InAl2S3 [C2/m] by r²SCAN+D3(BJ) -> ⟨d_NN⟩ (S site, 3-fold coordination) 2.397 angstrom
TiZr3P2S4 [Pm] by r²SCAN+D3(BJ) -> ⟨d_NN⟩ (S site, 3-fold coordination) 2.529 angstrom
barium sulfite [P2_1/m] by r2SCAN -> ⟨d_NN⟩ (S site, 3-fold coordination) 1.535 angstrom
BiScKCsS4 [P2/m] by r2SCAN -> ⟨d_NN⟩ (S site, 3-fold coordination) 2.742 angstrom
Sc2S2O6ClF [Pm] by r2SCAN -> ⟨d_NN⟩ (S site, 3-fold coordination) 1.544 angstrom
Al2S2ClBr [Cm] by HSE06+D3 -> ⟨d_NN⟩ (S site, 3-fold coordination) 2.297 angstrom